| crystal | space group | method | result |
|---|---|---|---|
| CaLaAgGe | F-43m | r²SCAN | number of electrons in occupied 5d states per La atom 2.4; centroid of the occupied La 5d PDOS (EF = 0) -2.47 eV; number of electrons in occupied 4f states per La atom 0.2; centroid of the occupied La 4f PDOS (EF = 0) -1.55 eV; number of electrons in occupied 4d states per Ag atom 9.8; centroid of the occupied Ag 4d PDOS (EF = 0) -5.33 eV |
| Zr₂CuAu | Pmma | r²SCAN | number of electrons in occupied 4d states per Zr atom 3.1; centroid of the occupied Zr 4d PDOS (EF = 0) -1.76 eV; number of electrons in occupied 3d states per Cu atom 9.7; centroid of the occupied Cu 3d PDOS (EF = 0) -3.11 eV; number of electrons in occupied 5d states per Au atom 9.5; centroid of the occupied Au 5d PDOS (EF = 0) -5.45 eV |
| HfV₄Mo | F-43m | r²SCAN | elastic constant C11 216 GPa; elastic constant C12 172 GPa; elastic constant C44 27.8 GPa |
| ordered Hf₀.₅Ti₀.₅Ta₇ | Cmmm | r²SCAN | Re(ε) at 633 nm -6.1; imaginary permittivity ε″ at 633 nm 6.5 |
| LaZn₂Al₅ | Immm | r²SCAN | magnitude of CQ(Zn) 2.05 MHz; highest zero-field quadrupole resonance frequency of the Zn nuclei 0.591 MHz |
| La₂RhPdAu | P2₁/m | r²SCAN | average interband ε₂ between 800 and 2500 nm 31 |
| Pb₂CuO₂IBr | Cm | r²SCAN+rVV10 | hole DOS effective mass 1.5 m0; effective density of states for holes at room temperature 4.8e+19 per cm³; E(VB) − E(VB−1) in the spin channel of the valence-band maximum 0.18 eV |
| Sc₂CoSn₂ | I4₁/amd | r²SCAN | reflectivity for light of wavelength 450 nm 50 %; reflectivity for light of wavelength 550 nm 50 %; reflectivity for light of wavelength 633 nm 50 %; reflectivity for light of wavelength 650 nm 50 % |
| Y₃MgRuIr₂Zn₂ | Amm2 | r²SCAN | number of electrons in occupied 4d states per Y atom 2.2; centroid of the occupied Y 4d PDOS (EF = 0) -2.62 eV; number of electrons in occupied 4d states per Ru atom 8.0; centroid of the occupied Ru 4d PDOS (EF = 0) -1.69 eV; number of electrons in occupied 5d states per Ir atom 8.3; centroid of the occupied Ir 5d PDOS (EF = 0) -2.40 eV |
| V₆InSb | Pm-3 | r²SCAN | absorptive part of the interband relative permittivity at 3 eV 20; absorptive part of the interband relative permittivity at 5 eV 7.7 |
| Ca₂Sn₃O₈ | P6₃mc | r²SCAN + SOC | spin splitting ΔEVB 3 meV; conduction band spin-splitting energy 0.00 meV |
| Mg₂Pd | Fd-3m | r²SCAN | reflection dip wavelength λ_dip 460 nm; R at the reflectance dip 57 % |